{"compound": "AuAlS2", "space_group": "C2/c", "system": "-1.5% biaxial strain in the (001) plane", "method": "r2SCAN", "volume per atom [A^3/atom]": 18.7}